Crystal & Symmetry & System & Theory & Remark & Electron band mass [m_e] & experiment \\
\hline
PbCsFBr$_{2}$ & P4/mmm & -2.25% [110] uniaxial strain & rev-vdW-DF2 & - & 0.26 & - \\
LiKH2S2 & P-4m2 & at a pressure of 8 GPa & PBEsol & - & 0.35 & - \\
AuScSn2O6 & Pmm2 & - & PBEsol & - & 0.26 & - \\
ordered GaP$_{0.75}$As$_{0.25}$ & P$\bar{4}$m2 & - & PBE & - & 0.08 & - \\
NaO$_{3}$Cl & P2$_{1}$/m & - & PBEsol+D3 & - & 2.09 & - \\
ordered Ge$_{0.5}$Si$_{0.5}$O$_{2}$ & C2 & under biaxial strain of +2.4% in the (001) plane & GLLB-SC & - & 0.65 & - \\
14H-SiC & - & under biaxial strain of +1.5% in the (10$\bar{1}$0) plane & PBE & - & 0.47 & unstrained SiC (α, P63mc): electron mass 0.6 m_e (averaged effective mass) \\
AlY$_{2}$InN$_{4}$ & P3m1 & under biaxial strain of -0.5% in the (0001) plane & PBEsol & - & 0.17 & - \\
CuLiH$_{2}$ & R$\bar{3}$m & initial space group C2/m & PBE & - & 0.15 & - \\
NbYO$_{4}$ & P2$_{1}$/c & under biaxial strain of -0.5% in the (100) plane & LDA & doubtful & 0.62 & - \\
Zn$_{4}$CdMgO$_{6}$ & P2/m & under biaxial strain of -0.8% in the (001) plane & PBEsol & - & 0.19 & - \\
TaPb$_{2}$LaO$_{6}$ & C2/m & under biaxial strain of -2.4% in the (001) plane & PBEsol & - & 0.37 & - \\
AlInSc$_{3}$N$_{5}$ & I4mm & under biaxial strain of +1% in the (110) plane & PBE & - & 0.25 & - \\
ordered Ge$_{0.125}$Si$_{0.875}$ & Amm2 & (100)-plane biaxial strain: +1%, cell clamped out of plane & optB86b-vdW & - & 0.31 & - \\
SnHfO$_{4}$ & P$\bar{4}$m2 & - & PBE & - & 0.28 & - \\
Li2BiSbO6 & R3 & - & PBE & - & 0.44 & - \\